Simulation summary

With PBEsol, we obtain for Zr6W in R-3, rhombohedral a DOS within ~0.2 eV of EF of 1.233 states/eV per atom.
With optB88-vdW, we obtain for Sb2O2Se in Immm, orthorhombic (at p = 1.5 GPa) a DOS within ~0.2 eV of EF of 0.070 states/eV per atom.
With r2SCAN, we obtain for WAg2Ni2 in C2/m, monoclinic a DOS within ~0.2 eV of EF of 0.371 states/eV per atom.
Calculations on V2Ru3Ir3 in R-3m (+3.6% shear strain between [0001] and [11-20]) with SOGGA yield a DOS within ~0.2 eV of EF of 0.754 states/eV per atom, a strain energy of 9.366 meV/atom and a shear component of the stress tensor of 6.220 GPa.
Calculations on Cr3Sn in Pm-3n, cubic (fixed Mo3Sn cell) with LDA yield a DOS within ~0.2 eV of EF of 1.230 states/eV per atom and a largest on-site spin moment of 0.000 μ_B.
Calculations on Zr2PdCu3Al2 in P3m1, trigonal with HSEsol yield a DOS within ~0.2 eV of EF of 0.256 states/eV per atom.
With r2SCAN, we obtain for AlB2-type NbB2 (ε_biax = +1.2% in the (10-10) plane) a DOS within ~0.2 eV of EF of 0.350 states/eV per atom, a ⟨vF⟩ of 8.204 10⁵ m/s, a strain energy of 5.065 meV/atom and a mean in-plane stress σ∥ (positive = tensile) of 7.346 GPa.
Calculations on BaAl4 in I4/mmm, tetragonal (ε_biax = -1.5% in the (001) plane) with PBEsol+D3 yield a DOS within ~0.2 eV of EF of 0.253 states/eV per atom, a strain energy of 3.307 meV/atom and a mean in-plane stress σ∥ (positive = tensile) of -1.601 GPa.
With HSEsol, we obtain for TiMo2Al2 in P4/mbm, tetragonal a DOS within ~0.2 eV of EF of 0.154 states/eV per atom.
Calculations on YAu in Cmcm with HSE12s yield a DOS within ~0.2 eV of EF of 0.637 states/eV per atom and a ⟨vF⟩ of 4.045 10⁵ m/s.
With optB88-vdW, we obtain for NbMoB2 in Amm2, orthorhombic (fixed CrMoB2 cell) a DOS within ~0.2 eV of EF of 0.338 states/eV per atom and a ⟨vF⟩ of 6.252 10⁵ m/s.
Calculations on CrFe5Al2 in I4/mmm (+2.4% uniaxial strain along [001], other dimensions held) with MS1 yield a DOS within ~0.2 eV of EF of 0.391 states/eV per atom, a spin polarization around the Fermi energy of 75.45 % and a largest on-site spin moment of 2.654 μ_B.
Calculations on HfMnCoRh in F-43m, cubic with PBEsol yield a DOS within ~0.2 eV of EF of 0.533 states/eV per atom, a ⟨vF⟩ of 3.121 10⁵ m/s, a spin polarization around the Fermi energy of 8.71 % and a largest on-site spin moment of 3.427 μ_B.
With PBEsol, we obtain for BaLaMn2S5 in P4/mmm, tetragonal (ε_biax = -1.5% in the (001) plane) a DOS within ~0.2 eV of EF of 0.413 states/eV per atom, a spin polarization around the Fermi energy of -13.26 %, a largest on-site spin moment of 3.600 μ_B, a magnetocrystalline anisotropy energy (positive for an easy axis) of 0.014 meV/atom, a MAE per unit volume (positive for easy-axis anisotropy) of 0.108 MJ/m³ and a μ_orb of the most magnetic element of 0.005 μ_B.
With r2SCAN, we obtain for SrNi2Ga2 in P4/nmm a DOS within ~0.2 eV of EF of 0.678 states/eV per atom and an energy per atom referenced to the I4/mmm structure of 13.45 meV/atom.
With PBEsol, we obtain for Sc3Rh2Ag3 in P-62m, hexagonal (fixed Sc3Co2Ag3 cell) a DOS within ~0.2 eV of EF of 0.523 states/eV per atom.